r2SCAN+rVV10 run on clean 2×1-reconstructed Si(001) surface, band of the Ge-C stretch of CH3 bonded to Ge (mixed with the twist of GeH2 bonded to C and Si; 2 modes per cell) at the reacting site after the step GeH3CH3(g) → GeH2CH3* + H* (at the two atoms of one dimer (bare Si and bare Si)), A_cell = 2.4 nm² (remark: the product may have lower forms) finished: minimum harmonic wavenumber among the band's modes = 586 1/cm, ν̃_harm of the band's highest-wavenumber component = 590 1/cm